* SiGe₅P₆, atomically thin sheet: PBEsol (remark: doubtful: the result may have an error that comes from the set-up or the analysis) E_vac − E_CBM 4.2 eV
* WSSe (P3̄m1, trigonal), atomically thin sheet, 3 layers: PBE+D3(BJ) (remark: doubtful) E_vac − E_CBM 4.3 eV
* PtS2, sheet, under +2% of biaxial strain in its plane: PBE E_vac − E_CBM 4.6 eV
* InGaAs2 (P3m1), (11-20) surface, 4.1 Å film: r2SCAN0 E_vac − E_CBM 3.1 eV
* ScInN₂ (P4/mmm, tetragonal), (110) surface, 6.8 Å film: r2SCAN E_vac − E_CBM 3.7 eV
* Ga2SeS (R3m), sheet, 3 layers: PBE+D3(BJ) (remark: doubtful) E_vac − E_CBM 3.9 eV
* BiSbSTe₂, atomically thin sheet: LDA E_vac − E_CBM 4.8 eV
* t-ZrO₂, (100) surface, 5.4 Å film: PW91 E_vac − E_CBM 2.1 eV [experimental value: ZrO2 (phase not stated): electron affinity = 2.4 eV]
* TiO₂, (001)-oriented slab, about 14 Å thick, with Se for the outermost O: PBEsol E_vac − E_CBM 5.1 eV
* ZnSnSb2, (110) film, about 9 Å thick, with As for the outermost Sb: HSE06@PBE E_vac − E_CBM 4.3 eV
* AuBr (P42/ncm), sheet, 1 layer: r2SCAN+D3(BJ) E_vac − E_CBM 3.2 eV
* InP, (110)-oriented slab, about 8 Å thick, with N for the outermost P: PBEsol E_vac − E_CBM 4.7 eV
* Ga₄Se₃S (Cm, monoclinic), atomically thin sheet, 4 layers: r2SCAN+D3(BJ) (remark: doubtful) E_vac − E_CBM 3.6 eV
* GaAlB₂N₄ (Cm, monoclinic), (010) surface, 7.1 Å film: PBE E_vac − E_CBM 3.2 eV
* orthorhombic Ag₂SO₄ (Fddd, orthorhombic), (010) surface, 11.3 Å film: PBEsol E_vac − E_CBM 4.9 eV
* rocksalt CsCl (Fm3̄m, cubic), (001) surface, 6.9 Å film: HSE06@PBE E_vac − E_CBM 0.9 eV